Calculated properties

Within PBEsol, ordered PbS0.5Se0.5 (space group R-3m) is found to have a heat of formation of -0.54 eV/atom.

Within LDA, cadmium cobaltite (space group Pmmn) (remark: doubtful: it includes the strain energy of another functional's geometry) is found to have a heat of formation of -1.27 eV/atom.

Au2In (space group P63/mmc) was studied in PBE, where its heat of formation equals -0.10 eV/atom.

Within MACE-MPA-0 (machine-learned potential), strontium aluminum niobate (space group I4/m) is found to have a heat of formation of -3.11 eV/atom.

MgHf2O5 (space group Cmcm) was studied in PBEsol, where its heat of formation equals -3.43 eV/atom.

Nb4ZrN5 (space group R-3m) was studied in AM05 (remark: doubtful: it includes the strain energy of another functional's geometry), where its heat of formation equals -1.44 eV/atom.

Within LDA, ordered Ga0.2Al0.8Sb (space group Imm2) is found to have a heat of formation of -0.16 eV/atom.

Within PET-OMat-S (machine-learned potential), TiTaW2Mo4 (space group R-3m) is found to have a heat of formation of -0.13 eV/atom.